First-principles data

ZrTiNi (space group P4/nmm) / BLYP / ΔHf -0.3 eV atom⁻¹
RbLiMoO4 (space group I-4) / r2SCAN+D3(BJ)-ATM / ΔHf -2.3 eV atom⁻¹
lithium hexafluoroplumbate (Li2PbF6) (space group P-31m) / r2SCAN+rVV10 / ΔHf -2.7 eV atom⁻¹
Cu2ZnSnSe3Te (space group Cm) / TM (remark: doubtful: it includes the strain energy of another functional's geometry) / ΔHf -0.2 eV atom⁻¹
CdBi2Te2Se2 (space group C2) / HSE06 hybrid DFT / ΔHf -0.3 eV atom⁻¹
HgZnS2 (space group Pmc21) / r2SCAN meta-GGA / ΔHf -0.6 eV atom⁻¹
HfZrSe10 (space group Amm2) / revTPSS (remark: doubtful: it includes the strain energy of another functional's geometry) / ΔHf -0.7 eV atom⁻¹
SiSeS (space group P2/m) / r2SCAN+D3(BJ) / ΔHf -0.6 eV atom⁻¹
MgZnTe2 (space group I-42d) / DFT (PBEsol) / ΔHf -0.6 eV atom⁻¹
lithium bifluoride (LiHF2) (space group R-3m) / SCAN+rVV10 / ΔHf -2.5 eV atom⁻¹; vs experiment: formation enthalpy -225.22 kcal/mol, or -2.4416 eV/atom (298 K)
Rb4OSe (space group P4/mmm) / SevenNet-0 (machine-learned potential) / ΔHf -0.9 eV atom⁻¹
In4N3P (space group P3m1) / r2SCAN+SOC / ΔHf 0.0 eV atom⁻¹